DFT results

r2SCAN meta-GGA predicts that Ni4ScY (No. 216) has a ΔH_f of -0.42 eV/atom.